Computed values

crystal	symmetry	system	functional	remark	result
alpha-quartz SiO2	P3221	F on O's site next to F on O's site, charge -1, spin 1/2, about C1 symmetry, nucleus: O with 2 Si at 1.58 to 1.70 Å, 1.7 Å from the atom with the most spin	DFT-HSE06	this charge is never the stable one	p-projected spin magnetization within the atom's PAW sphere 0.030 electrons
low-density non-crystalline InGaZnO$_{4}$ (mass density 4.75 g/cm³)	-	O atom (bonded to 3 In; 3.28 Å from the defect) at interstitial H (charge -1; as a hydroxyl; nearest metals Zn at 2.4 Å, Zn at 2.4 Å, Zn at 2.5 Å, Zn at 2.5 Å and Ga at 2.6 Å)	HSE06 on r2SCAN geometries	such values missed their lab check; a learned potential made the glass; it may ionize in a larger cell; metals trap two of the electrons, and in HSE06 such forms are almost never as stable as charge +1	C_Q(¹⁷O) 4.28 MHz
NH$_{3}$* + Cl* → NH$_{2}$* + HCl* on Si-terminated C54-TiSi$_{2}$(111)	-	-	rev-vdW-DF2	-	N-H separation at the saddle point for the dissociating bond 1.67 Å; H-Cl bond length in the transition state (forming bond) 1.38 Å; magnitude of the imaginary frequency at the transition state in the rigid-slab approximation 164 cm-1; net Bader charge on the adsorbate in the activated complex -0.76 e; ZPE(TS) − ZPE(reactant state) -0.15 eV
Si on Hf's site near the interface of HfO2 on Si(001)	-	depth 4.1 Å in a-HfO$_{2}$ from interface 2, the lower face of Si(001), with 7 O nearest neighbours	DFT-r2SCAN	one site in one model; shallow levels aren't counted	equilibrium charge state for any Fermi level position in the Si gap 0.00 e
cluster of 5 Cu atoms on the clean W termination of WC(0001)	-	lowest-energy geometry found, no chemical reaction with the support	r2SCAN+rVV10	this method missed its lab check	energy gain per atom on clustering of isolated adatoms (positive if clustering is favorable) 0.20 eV; detachment energy of one atom to an isolated adatom 0.36 eV; E$_{f}$/atom, referenced to the bulk metal 0.11 eV; energy released per atom on forming the adsorbed cluster from free gas-phase atoms (positive if exothermic) 4.03 eV; binding energy relative to separate adsorbed clusters of 3 and 2 atoms (positive if bound) 0.62 eV
monoclinic As2Se3	P21/c	interstitial Ru	G₀W₀@r2SCAN + r2SCAN+rVV10 relaxation energies	a lower state may be missing; less sure for a partly filled d or f shell; a charge may not be stable; not converged with the cell's size; not checked against measurements	(2+/+) CTL above the VBM 0.97 eV; (+/0) CTL above the VBM 1.02 eV; (0/−) CTL above the VBM 1.37 eV; (−/2−) CTL above the VBM 1.44 eV
Al$_{7}$BN$_{8}$	Cm	interstitial Cl atom (Cl$_{\mathrm{i}}$), ordered phase of the alloy	DFT-HSE06	a lower state may be missing; the host's gap may be too narrow; the guest may have taken a host atom's site; this method missed its lab check	(3+/2+) CTL above the VBM 0.49 eV; (3+/2+) CTL below the CBM 4.57 eV; (2+/+) CTL above the VBM 1.32 eV; (2+/+) CTL below the CBM 3.73 eV; (+/−) CTL above the VBM 2.89 eV; (+/−) CTL below the CBM 2.16 eV
NiCl2(10-14) with one added NiCl2 unit	-	reaction Ni* + 2 Cl* + CO(g) → NiCl2(CO)(g) at the added Ni atom (originally bonded to 4 Cl), 1.44 nm² cell	ωB97M-V//r2SCAN+rVV10	not checked against measurements; another spin state is close in energy	overall reaction energy, normalized per atom removed 1.08 eV
*MoF$_{6}$ → *MoF$_{5}$ + *F on Mo(110) predosed with silicon to 10.7 atoms nm⁻²	-	periodic surface cell of 1.12 square nanometres	harmonic transition-state theory on rev-vdW-DF2	this method missed its lab check on clean surfaces' barriers; the surface itself rearranges; only an estimate, as no saddle converged; may be too fast, as any rise to the separated fragments isn't counted; further bonds break past the saddle	log10(k$_{1}$/s⁻¹), forward step, T = 200 °C 11.6; log10(k$_{1}$/s⁻¹), forward step, T = 300 °C 11.8; log10(k$_{1}$/s⁻¹), forward step, T = 400 °C 12.0; log₁₀ of the surface reaction probability per collision from the gas phase at 300 °C 0.0
one Co atom adsorbed on the (0001) face of Ru whose fcc hollows are saturated with H	-	-	transition-state theory on r2SCAN+rVV10	this method missed its lab check on barriers	hopping rate per path in the easiest direction at 25 °C 520000 s⁻¹; hopping rate per path in the easiest direction at 100 °C 1.2e+07 s⁻¹; hopping rate per path in the easiest direction at 250 °C 4.7e+08 s⁻¹; hopping rate per path in the easiest direction at 400 °C 3.5e+09 s⁻¹
Pca2₁ ZrO$_{2}$ with 6.25% Fe on cation sites, compensated by vacancies on 1.56% of O sites	-	0 GPa, one Zr$_{30}$Fe$_{2}$O$_{63}$ quasirandom supercell, spatially uniform +P to −P switching, tetragonal pathway	HSE06 on r2SCAN+rVV10 geometries	not checked against measurements	polarisation switching barrier 31.5 meV per formula unit
bare Rh(111) surface	-	C atom (bonded to 3 H and Al, and to Rh of the surface) of intact adsorbed AlMeCl2, adsorbed at an areal density of 1.01/nm²	r2SCAN on r2SCAN+rVV10 geometries	-	ground-state QTAIM charge of C -0.43 e; net Bader charge of the core-ionized carbon atom, core-hole charge included -1.22 e; increase in the adsorbate's Bader electron population with the core hole (an overestimate of the charge transfer) 0.66